First-principles data

- Cl-covered Si(001)-2×1, neutral S atom on Si's site, 2.36 nm² cell: r2SCAN+rVV10 (remark: this method missed its lab check) E(layer 3, between dimer rows) − E(layer 9) 0.15 eV, segregation energy from layer 9 to layer 4 (between dimer rows), negative if favorable 0.04 eV, ΔE_seg (L9 → L4, sub-dimer-row site), <0 favourable -0.11 eV, E(layer 6) − E(layer 9) 0.00 eV, segregation energy from the ninth atomic layer to the top atomic layer, with that site's Cl gone to the gas as ½ Cl2 (negative if favourable) 0.39 eV
- clean Si(001) 2×1 surface terminated by two atomic layers of Ge, neutral Sn atom on Si's site, 2.36 nm² supercell: HSE06-D3(BJ)//r2SCAN+rVV10 (remark: r2SCAN+rVV10 missed its lab check) E(layer 3, between dimer rows) − E(layer 9) -0.27 eV, segregation energy from layer 9 to layer 4 (between dimer rows), negative if favorable -0.16 eV, ΔE_seg (L9 → L4, sub-dimer-row site), <0 favourable 0.06 eV, E(layer 6) − E(layer 9) -0.03 eV